Computed values

- step in which adsorbed CH3C(O)2CHC(CH3)O and adsorbed O react to give adsorbed CH3C(O)2CHC(CH2)O and adsorbed OH on Ir(100): harmonic transition-state theory on r2SCAN+rVV10//rev-vdW-DF2 (remark: the same calculation in rev-vdW-DF2 missed its lab check on barriers) log10(k_f/s⁻¹) at 200 °C, per site at unit coverages 4.0, log10(k_f/s⁻¹) at 300 °C, per site at unit coverages 5.6, log10(k_f/s⁻¹) at 400 °C, per site at unit coverages 6.7, log10(k_rev/s⁻¹) at 300 °C, per site at unit coverages -1.7
- reaction Cu(Cp)* → Cu* + (Cp)* on Al/Cu-terminated θ-CuAl2(101): harmonic transition-state theory on r2SCAN+rVV10//rev-vdW-DF2 (remark: the same calculation in rev-vdW-DF2 missed its lab check on barriers; the saddle has no imaginary mode on a rigid slab; the surface itself rearranges) log10 of the forward rate coefficient in s⁻¹ at 200 °C 8.3, log10 of the forward rate coefficient in s⁻¹ at 300 °C 9.1, log10 of the forward rate coefficient in s⁻¹ at 400 °C 9.7, log10(k_rev/s⁻¹) at 300 °C, per site at unit coverages 10.2
- loss of one H atom from adsorbed (CH3)2NNH2 to the Mo(110) surface, leaving CH3N(CH2)NH2* and H*, at a N(CH3)2 precoverage of 4.5 per nm², A = 1.12 nm²: harmonic transition-state theory on optB88-vdW//rev-vdW-DF2 (remark: the same calculation in rev-vdW-DF2 missed its lab check on clean surfaces' barriers; the layer rearranges into a higher form than its reference, and a lower one may exist; the barrier may be too high, as the path starts above the reactants' lowest state; may be too fast, as any rise to the separated fragments isn't counted) log10 of the forward rate coefficient in s⁻¹ at 200 °C 3.4, log10 of the forward rate coefficient in s⁻¹ at 300 °C 5.0, log10 of the forward rate coefficient in s⁻¹ at 400 °C 6.1
- loss of one H atom from adsorbed CH3CH2I to the Ru(0001) surface, leaving CH3CHI* and H*, at a C2H5 precoverage of 4.9 per nm², A = 1.02 nm²: harmonic transition-state theory on r2SCAN+rVV10//rev-vdW-DF2 (remark: the same calculation in rev-vdW-DF2 missed its lab check on clean surfaces' barriers; the layer has a lower arrangement that the search missed; the barrier may be too high, as the path starts above the reactants' lowest state; the layer rearranges into a higher form than its reference, and a lower one may exist; the search may have missed a lower arrangement of the layer; may be too fast, as any rise to the separated fragments isn't counted; a reactant or product has no intact minimum) log10 of the forward rate coefficient in s⁻¹ at 200 °C -2.1, log10 of the forward rate coefficient in s⁻¹ at 300 °C 0.4, log10 of the forward rate coefficient in s⁻¹ at 400 °C 2.2, base-10 logarithm of the reaction probability per incident gas molecule at 300 °C, if not blocked by the layer -7.3
- reaction SiH4* + I* → SiH3* + HI* on Mo/Si-terminated tetragonal MoSi2(110): harmonic transition-state theory on rev-vdW-DF2 (remark: this method missed its lab check on barriers) log10(k_f/s⁻¹) at 200 °C, per site at unit coverages -4.2, log10(k_f/s⁻¹) at 300 °C, per site at unit coverages -1.2, log10(k_f/s⁻¹) at 400 °C, per site at unit coverages 0.8, log10(k_rev/s⁻¹) at 300 °C, per site at unit coverages 9.1
- the reaction Ru(dmbd)(CO)3* → Ru(CH3C(CH2)C(CH2)CH2)(CO)3* + H* on Al-terminated RuAl(100) precovered with 1.2 dmbd per nm², 1.61 nm² cell, dmbd: 2,3-dimethylbutadiene: harmonic transition-state theory on optB88-vdW//rev-vdW-DF2 (remark: the same calculation in rev-vdW-DF2 missed its lab check on clean surfaces' barriers; the barrier may be far too high, as the path may not begin at the reactant's lowest pose; may be too fast, as any rise to the separated fragments isn't counted) log10 of the forward rate coefficient in s⁻¹ at 200 °C -2.3, log10 of the forward rate coefficient in s⁻¹ at 300 °C 0.2, log10 of the forward rate coefficient in s⁻¹ at 400 °C 2.0
- reaction Hf(N(CH3)2)Cp(NH)* + H* → HfCp(NH)* + HN(CH3)2* on Hf/N-terminated HfN(100): harmonic transition-state theory on r2SCAN+rVV10//rev-vdW-DF2 (remark: the same calculation in rev-vdW-DF2 missed its lab check on barriers; a lower minimum lies just before the saddle) log10(k_f/s⁻¹) at 200 °C, per site at unit coverages -8.8, log10(k_f/s⁻¹) at 300 °C, per site at unit coverages -4.9, log10(k_f/s⁻¹) at 400 °C, per site at unit coverages -2.1
- the reaction SiH2Cl2* → SiHCl2* + H* on Si-terminated C54-TiSi2(111) precovered with 15.4 F per nm², 1.36 nm² cell: harmonic transition-state theory on rev-vdW-DF2 (remark: this method missed its lab check on clean surfaces' barriers; the surface itself rearranges; the layer rearranges into a lower form than its reference; the layer has a lower arrangement that the search missed; counts from the reactant's rearranged layer; may include a further rebuilding of the surface; may be too fast, as any rise to the separated fragments isn't counted) log10 of the forward rate coefficient in s⁻¹ at 200 °C -3.1, log10 of the forward rate coefficient in s⁻¹ at 300 °C -0.5, log10 of the forward rate coefficient in s⁻¹ at 400 °C 1.4
- the reaction ZrF4* + Si* → ZrF3* + SiF* on Si-terminated ZrSi2(021) (axes c < a < b): harmonic transition-state theory on optB88-vdW//rev-vdW-DF2 (remark: the same calculation in rev-vdW-DF2 missed its lab check on barriers; the saddle is only one stage's, and another may be higher; DFT didn't follow the whole path) log10(k_f/s⁻¹) at 200 °C, per site at unit coverages 6.8, log10(k_f/s⁻¹) at 300 °C, per site at unit coverages 8.1, log10(k_f/s⁻¹) at 400 °C, per site at unit coverages 9.0, log10(k_rev/s⁻¹) at 300 °C, per site at unit coverages 7.0
- Al(CH3)Cl* dissociating to AlCl* + CH3* on Al/Cu-terminated η2 CuAl(001) in the b < c < a axis convention: harmonic transition-state theory on r2SCAN+rVV10//rev-vdW-DF2 (remark: the same calculation in rev-vdW-DF2 missed its lab check on barriers) log10 of the forward rate coefficient in s⁻¹ at 200 °C 3.7, log10 of the forward rate coefficient in s⁻¹ at 300 °C 5.3, log10 of the forward rate coefficient in s⁻¹ at 400 °C 6.4, log10(k_rev/s⁻¹) at 300 °C, per site at unit coverages 7.0
- dissociation of adsorbed Al(CH2CHCH2)I into adsorbed AlI and CH2CHCH2 on the Al-terminated Ni2Al3(10-11) surface: harmonic transition-state theory on rev-vdW-DF2 (remark: this method missed its lab check on barriers) log10 of the forward rate coefficient in s⁻¹ at 200 °C 5.0, log10 of the forward rate coefficient in s⁻¹ at 300 °C 6.5, log10 of the forward rate coefficient in s⁻¹ at 400 °C 7.6, log10(k_rev/s⁻¹) at 300 °C, per site at unit coverages 4.5
- breakdown of W(CH3)Cl5 already adsorbed on tungsten (110) into WCl5* and CH3*: harmonic transition-state theory on optB88-vdW//rev-vdW-DF2 (remark: the same calculation in rev-vdW-DF2 missed its lab check on barriers; the path may rise further; the barrier may be far too high, as the path may not begin at the reactant's lowest pose; only an estimate, as no saddle converged) log10 of the forward rate coefficient in s⁻¹ at 200 °C 10.5, log10 of the forward rate coefficient in s⁻¹ at 300 °C 11.1, log10 of the forward rate coefficient in s⁻¹ at 400 °C 11.6, log10(k_rev/s⁻¹) at 300 °C, per site at unit coverages -16.0